Computed values

At the r2SCAN+rVV10 level, Sn(NMe2)4 adsorbed on Si0.5Ge0.5(100)-(2×1), with one H on each dimer atom (coverage 0.82 per nm², intact) (remark: one random arrangement of the alloy; at best metastable, as a reacted form is lower in r2SCAN+rVV10) shows an E_def,surf of 0.01 eV, an adsorbate deformation energy of 0.03 eV, a ΔE_int of the deformed adsorbate and slab of -0.70 eV and an E_ads,nl (nonlocal dispersion part of the adsorption energy) of -0.56 eV.
At the r2SCAN+rVV10 level, NbCl₅ adsorbate on non-crystalline Al₂O₃ with an areal density of 7.2 OH groups per nm² (non-dissociative adsorption, θ = 0.90 nm⁻²) (remark: one small patch, and a learned potential made the glass; the surface is metastable, as it has a lower form) shows an E_def,surf of 0.37 eV, an adsorbate deformation energy of 0.54 eV, a ΔE_int of the deformed adsorbate and slab of -2.90 eV, an E_ads,nl (nonlocal dispersion part of the adsorption energy) of -0.48 eV, a change in zero-point energy upon adsorption of 0.02 eV and a highest harmonic vibrational frequency of the adsorbate of 412 1/cm.
At the r2SCAN+rVV10 level, tricarbonyl(1,3-cyclohexadiene)ruthenium adsorbed on bare RuAl(110) (coverage 1.00 per nm², intact) shows an E_def,surf of 0.43 eV, an adsorbate deformation energy of 3.82 eV, a ΔE_int of the deformed adsorbate and slab of -8.71 eV and an E_ads,nl (nonlocal dispersion part of the adsorption energy) of -0.99 eV.
At the r2SCAN+rVV10 level, isobutene adsorbed on bare Cu(111) (non-dissociative adsorption, θ = 1.14 nm⁻²) shows an E_def,surf of 0.09 eV, an adsorbate deformation energy of 0.10 eV, a ΔE_int of the deformed adsorbate and slab of -0.89 eV and an E_ads,nl (nonlocal dispersion part of the adsorption energy) of -0.40 eV.
At the r2SCAN+rVV10 level, OH on the fluorinated rutile TiO₂(110) surface carrying 5.2 terminal and 5.2 bridging F atoms per nm² (non-dissociative adsorption, θ = 0.87 nm⁻²) (remark: a self-trapped state could be lower; the gap nearly closes, so it's sensitive to the cell and method; the surface is metastable, as it has a lower form; a bond of the surface opens) shows an E_def,surf of 3.51 eV, an adsorbate deformation energy of 0.00 eV, a ΔE_int of the deformed adsorbate and slab of -4.73 eV, an E_ads,nl (nonlocal dispersion part of the adsorption energy) of 0.02 eV, a change in zero-point energy upon adsorption of 0.14 eV and a highest harmonic vibrational frequency of the adsorbate of 3720 1/cm.
At the r2SCAN+rVV10 level, AlCl3 adsorbed on amorphous SiO2 with 2.1 OSiMe3 and 2.1 OH per nm² (coverage 0.69 per nm², intact) (remark: distant slab atoms move, so it may depend on the cell's size; one small patch, and a learned potential made the glass; the surface is metastable, as it has a lower form) shows an E_def,surf of 0.72 eV, an adsorbate deformation energy of 0.57 eV, a ΔE_int of the deformed adsorbate and slab of -3.05 eV, an E_ads,nl (nonlocal dispersion part of the adsorption energy) of -0.49 eV, a change in zero-point energy upon adsorption of 0.04 eV and a highest harmonic vibrational frequency of the adsorbate of 560 1/cm.
At the r2SCAN+rVV10 level, SiCl4 adsorbed on hydroxylated hexagonal La2O3(0001), with 10.0 OH per nm² (coverage 0.83 per nm², intact) (remark: one of several forms of this termination; the surface is metastable, as it has a lower form; at best metastable, as a reacted form is lower in r2SCAN+rVV10; a bond of the surface opens) shows an E_def,surf of 2.35 eV, an adsorbate deformation energy of 3.78 eV, a ΔE_int of the deformed adsorbate and slab of -8.70 eV, an E_ads,nl (nonlocal dispersion part of the adsorption energy) of -0.53 eV, a change in zero-point energy upon adsorption of 0.02 eV and a highest harmonic vibrational frequency of the adsorbate of 953 1/cm.
According to r2SCAN+rVV10, MeOH adsorbed on amorphous HfO2 with 6.7 F per nm² (non-dissociative adsorption, θ = 0.84 nm⁻²) (remark: one small patch, and a learned potential made the glass; the surface is metastable, as it has a lower form; a bond of the surface opens) has an E_def,surf of 0.33 eV, an adsorbate deformation energy of 0.05 eV, a ΔE_int of the deformed adsorbate and slab of -1.90 eV, an E_ads,nl (nonlocal dispersion part of the adsorption energy) of -0.17 eV, a change in zero-point energy upon adsorption of 0.08 eV and a highest harmonic vibrational frequency of the adsorbate of 3402 1/cm.
At the r2SCAN+rVV10 level, the CF₄ adsorption complex on fully NH-terminated TiN(111), the NH sitting in the following N layer positions (non-dissociative adsorption, θ = 1.08 nm⁻²) (remark: an idealized termination) shows an E_def,surf of 0.00 eV, an adsorbate deformation energy of 0.00 eV, a ΔE_int of the deformed adsorbate and slab of -0.20 eV, an E_ads,nl (nonlocal dispersion part of the adsorption energy) of -0.16 eV, a change in zero-point energy upon adsorption of 0.01 eV and a highest harmonic vibrational frequency of the adsorbate of 1240 1/cm.
At the r2SCAN+rVV10 level, iPrOH adsorbed on bare Ge(100), with buckled dimers (p(2×2)) (non-dissociative adsorption, θ = 0.78 nm⁻²) shows an E_def,surf of 0.09 eV, an adsorbate deformation energy of 0.07 eV, a ΔE_int of the deformed adsorbate and slab of -1.22 eV and an E_ads,nl (nonlocal dispersion part of the adsorption energy) of -0.31 eV.
At the r2SCAN+rVV10 level, ZrCl4 adsorbed on Ru(0001), with a full layer of H in fcc hollows (coverage 0.99 per nm², intact) shows an E_def,surf of 0.00 eV, an adsorbate deformation energy of 0.00 eV, a ΔE_int of the deformed adsorbate and slab of -0.51 eV, an E_ads,nl (nonlocal dispersion part of the adsorption energy) of -0.41 eV, a change in zero-point energy upon adsorption of 0.01 eV and a highest harmonic vibrational frequency of the adsorbate of 424 1/cm.
According to r2SCAN+rVV10, H2O2 adsorbed on 4H-SiC(0001), with one H on each top Si atom (coverage 1.02 per nm², intact) (remark: at best metastable, as a reacted form is lower in r2SCAN+rVV10) has an E_def,surf of 0.00 eV, an adsorbate deformation energy of 0.00 eV, a ΔE_int of the deformed adsorbate and slab of -0.17 eV, an E_ads,nl (nonlocal dispersion part of the adsorption energy) of -0.10 eV, a change in zero-point energy upon adsorption of 0.02 eV and a highest harmonic vibrational frequency of the adsorbate of 3748 1/cm.